Crystal & Symmetry & System & Theory & DOS within ~0.4 eV of E$_{F}$ [states/eV per atom] \\
\hline
Ga$_{5}$PtCa & P4/mmm & - & DFT-PBEsol & 0.297 \\
Sc$_{2}$SbTe & R$\bar{3}$m & - & DFT-HSE06 & 0.417 \\
Ga5As3Te3 & Pmm2 & Cd substituting for Ga (next to 3 As and 1 Te), 1 in 15 & DFT-HSE06 & 0.088 \\
IrTi$_{3}$O & Cmcm & (110) face, 8.6 Å thick film & DFT-PBEsol & 0.820 \\